Computed values

| compound | space group | method | net spin moment with SOC [μB per formula unit] |
|---|---|---|---|
| Hf2Ni9Al intermetallic | #123 | r²SCAN | 0.50 |
| Sc11Pt4In9 intermetallic | #65 | r²SCAN | 0.80 |
| Zr5Au3S | P63/mcm | r²SCAN | 0.69 |
| Ca4Au intermetallic | #221 | r²SCAN | 0.09 |
| tantalum iron boride TaFe4B2 | #65 | r²SCAN | 9.34 |
| Ba8AgAu2P | P2/m | r²SCAN | 0.06 |
| Sr12Pd6Bi intermetallic | #204 | r²SCAN | 1.33 |
| Bi3B6O14 | P1 | r²SCAN | 1.00 |
| sodium actinium oxide Na4AcO4 | #12 | r²SCAN | 0.80 |
| Bi3 O10 P2 | #2 | r²SCAN | 0.97 |
| F5 O5 Te2 Ti2 | #11 | r²SCAN+U+rVV10 | 1.00 |
| P1 S1 Sb2 Sr6 | #14 | r²SCAN+rVV10 | 0.98 |